Simulation summary

HSEsol predicts that gallium antimonate (GaSbO4) (I41md) has a net magnetic moment of 0.00 μB per atom.